When W on Zn's site in MgZn3Se4 (P-43m) (an ordered alloy, in the growth that favours it most, with chemical potentials relative to the elements of 0 eV for W and -0.79 eV for Zn) is calculated with r2SCAN with HSE06 band edges (remark: not checked against measurements), the formation energy in the +2 charge state with the Fermi level at the valence band maximum is 0.64 eV, the formation energy in the +1 charge state with the Fermi level at the valence band maximum is 2.01 eV, the formation energy in the -1 charge state with the Fermi level at the valence band maximum is 6.74 eV, the formation energy in the -2 charge state with the Fermi level at the valence band maximum is 9.76 eV and the formation energy for EF in the middle of the band gap is 3.27 eV.
We ran r2SCAN with HSE06 band edges on a Pd interstitial defect in ordered Mg₀.₁₂₅Zn₀.₈₇₅Se (F-43m) (an ordered alloy, in the growth that favours it most, with chemical potentials relative to the elements of -0.17 eV for Pd) (remark: a lower state may be missing; not checked against measurements) and found that its formation energy in the +2 charge state with the Fermi level at the valence band maximum is 0.70 eV, its formation energy in the +1 charge state with the Fermi level at the valence band maximum is 0.87 eV, its formation energy in the 0 charge state with the Fermi level at the valence band maximum is 1.64 eV and its formation energy for EF in the middle of the band gap is 1.64 eV.
We ran r2SCAN+rVV10 with HSE06 band edges on an As interstitial defect in ordered Mg₀.₇₅Cd₀.₂₅Te (P-43m) (an ordered alloy, in the growth that favours it most, with chemical potentials relative to the elements of 0 eV for As) (remark: a lower state may be missing; not checked against measurements) and found that its formation energy in the +2 charge state with the Fermi level at the valence band maximum is 0.86 eV, its formation energy in the +1 charge state with the Fermi level at the valence band maximum is 1.13 eV, its formation energy in the 0 charge state with the Fermi level at the valence band maximum is 2.51 eV, its formation energy in the -1 charge state with the Fermi level at the valence band maximum is 3.96 eV, its formation energy in the -2 charge state with the Fermi level at the valence band maximum is 7.48 eV and its formation energy in the -3 charge state with the Fermi level at the valence band maximum is 10.10 eV.
We ran r2SCAN with HSE06 band edges on Bi on the Ga site in luzonite Ga₀.₇₅Al₀.₂₅As (an ordered alloy, in the growth that favours it most, with chemical potentials relative to the elements of 0 eV for Bi and -0.85 eV for Ga) (remark: not checked against measurements) and found that its formation energy in the +2 charge state with the Fermi level at the valence band maximum is 0.61 eV, its formation energy in the +1 charge state with the Fermi level at the valence band maximum is 0.89 eV, its formation energy in the 0 charge state with the Fermi level at the valence band maximum is 1.68 eV, its formation energy in the -2 charge state with the Fermi level at the valence band maximum is 5.75 eV and its formation energy for EF in the middle of the band gap is 1.68 eV.
We ran r2SCAN+rVV10 with HSE06 band edges on interstitial N in Al4Sb3As (P-43m) (an ordered alloy, in the growth that favours it most, with chemical potentials relative to the elements of -2.87 eV for N) (remark: a lower state may be missing; not checked against measurements) and found that its formation energy in the +1 charge state with the Fermi level at the valence band maximum is 3.73 eV, its formation energy in the 0 charge state with the Fermi level at the valence band maximum is 4.02 eV, its formation energy in the -1 charge state with the Fermi level at the valence band maximum is 5.00 eV, its formation energy in the -2 charge state with the Fermi level at the valence band maximum is 6.33 eV, its formation energy in the -3 charge state with the Fermi level at the valence band maximum is 7.12 eV and its formation energy for EF in the middle of the band gap is 4.02 eV.
When Bi on the P site in zincblende AlP (F-43m) (with chemical potentials relative to the elements of 0 eV for Bi and 0 eV for P) is calculated with r2SCAN with HSE06 band edges + a polaron self-interaction correction (remark: not checked against measurements), the formation energy in the +1 charge state with the Fermi level at the valence band maximum is 1.90 eV.
When Zn on the Zr site in ordered Hf₀.₅Zr₀.₅O₂ (P2₁) (an ordered alloy, in the growth that favours it most, with chemical potentials relative to the elements of -2.18 eV for Zn and -9.04 eV for Zr) is calculated with r2SCAN with HSE06 band edges (remark: not checked against measurements), the formation energy in the 0 charge state with the Fermi level at the valence band maximum is 3.46 eV, the formation energy in the -2 charge state with the Fermi level at the valence band maximum is 5.97 eV and the formation energy for EF in the middle of the band gap is 0.26 eV.
When Al on the Si site in Hf1 O4 Si1 (I4₁/amd) (with the pure elements as reservoirs) is calculated with HSE (remark: not checked against measurements), the formation energy in the +1 charge state with the Fermi level at the valence band maximum is 3.15 eV.